Task: estimate the RPBE result for the Σ55 (756)[11-2] symmetric tilt grain boundary in bcc Ta (remark: not checked against measurements).
Answer: separation work 3.75 J m⁻²

Q: What does DFT-PBEsol give for the Σ9 (114)[1-10] symmetric tilt grain boundary in bcc Mo (remark: not checked against measurements)?
A: The separation work is 4.90 J m⁻².

Q: What does DFT-r2SCAN give for the Σ93 (825)[11-2] symmetric tilt grain boundary in fcc Cu (remark: not checked against measurements)?
A: The separation work is 2.90 J m⁻².

Task: estimate the RPBE result for the fcc Rh(111) / 28.4 O atoms per nm² / fcc Rh(111) junction (listed from the bottom up, close-packed rows parallel, the two leads twinned) (remark: the same calculation in r2SCAN missed its lab check; an idealized interface; the parted faces rebuild).
Answer: minimum work of separation 0.28 J m⁻²